Calculated properties

[r2SCAN] Zn2InSbO6(11-20) slab in R3, no. 146, O-terminated, with 2 O beneath, from the bulk band edges: electron affinity = 5.60 eV
[HSE06] Na2TeO3(011) slab in P21/c, no. 14, O-terminated, with Te beneath, from the bulk band edges: electron affinity = 1.43 eV
[r2SCAN] Zn2GaO2N in Cmc21, (110) surface, ending in ZnO over ZnO, from the bulk band edges: electron affinity = 4.41 eV
[HSE06] BiTiTaO6(10-10) slab in P-31c, no. 163, terminated by Ti (out of TiTa), with a half-occupied layer of O, a half-occupied layer of O, Ta (out of TiTa) and Bi2O4 beneath, from the bulk band edges: electron affinity = 2.96 eV
[HSE06] CuAlTeSe(110) slab in Cc, no. 9, Cu-terminated, with Te and Cu beneath, from the bulk band edges: electron affinity = 3.34 eV
[HSE06] Y3NbO7(-112) slab in P-1, no. 2, O-terminated, with O and O beneath, from the bulk band edges: electron affinity = 2.94 eV
[r2SCAN+rVV10] CuHg2AlTe4(110) slab in Pmn21, no. 31, CuTe-terminated, with HgTe beneath, from the bulk band edges: electron affinity = 4.40 eV
[HSE06] SrLaO2(O2) in Cm, (110) surface, ending in Sr over O, from the bulk band edges: electron affinity = 2.14 eV
[r2SCAN] alpha-Y2Si2O7(001) slab in P-1, no. 2, O-terminated, with 2 O beneath, from the bulk band edges: electron affinity = 1.14 eV
[r2SCAN] Bi2TeO6(110) slab in Cmce, no. 64, terminated by a half-occupied layer of TeO2, with O beneath, from the bulk band edges: electron affinity = 4.86 eV
[HSE06] K6HgSe4 in P63mc, (11-20) surface, ending in K over KSe, from the bulk band edges: electron affinity = 1.14 eV
[r2SCAN+rVV10] Ba2SrCaSe4(111) slab in P2/m, no. 10, Ba2SrCaSe4-terminated, with Ba2SrCaSe4 beneath, from the bulk band edges: electron affinity = 2.37 eV
[HSE06] C3H8Cl5N2NaO2Os in P-1, (101) surface, ending in H over O, from the bulk band edges: electron affinity = 4.69 eV
[r2SCAN] Y3AlO6(010) slab in Cmc21, no. 36, terminated by 2 O, with O beneath, from the bulk band edges: electron affinity = 2.10 eV
[r2SCAN] Rb2In3(102) slab in I4/mmm, no. 139, RbIn2-terminated, with Rb2In2 beneath, from the bulk band edges: electron affinity = 1.67 eV
[HSE06] LiBeAs(100) slab in P4/nmm, no. 129, LiBeAs-terminated, with LiBeAs beneath, from the bulk band edges: electron affinity = 3.02 eV